{"compound": "Cu2InAlSe3S", "space_group": "P1, #1", "method": "a fit to the RPA's screening (on r2SCAN's bands)", "inverse range of the screening [Å⁻¹]": 1.22}
{"compound": "Rb12Zn17GeS24", "space_group": "C2, #5", "method": "a fit to the RPA's screening (on r2SCAN's bands)", "inverse range of the screening [Å⁻¹]": 1.23}
{"compound": "Ca3MgTe4O16", "space_group": "P2", "method": "a fit to the RPA's screening (on r2SCAN's bands)", "inverse range of the screening [Å⁻¹]": 1.40}
{"compound": "TiNF", "space_group": "Pmmn", "method": "a fit to the RPA's screening (on r2SCAN's bands)", "inverse range of the screening [Å⁻¹]": 1.34}
{"compound": "MgGa2Te4", "space_group": "I-4, #82", "method": "a fit to the RPA's screening (on r2SCAN's bands)", "inverse range of the screening [Å⁻¹]": 1.13}
{"compound": "AlP", "space_group": "P63cm, #185", "method": "a fit to the RPA's screening (on r2SCAN's bands)", "inverse range of the screening [Å⁻¹]": 1.02}
{"compound": "B5C6N5", "space_group": "Cc, #9", "method": "a fit to the RPA's screening (on r2SCAN's bands)", "inverse range of the screening [Å⁻¹]": 1.28}
{"compound": "Sr6YAl(BO3)6", "space_group": "R-3, #148", "method": "a fit to the RPA's screening (on r2SCAN's bands)", "inverse range of the screening [Å⁻¹]": 1.44}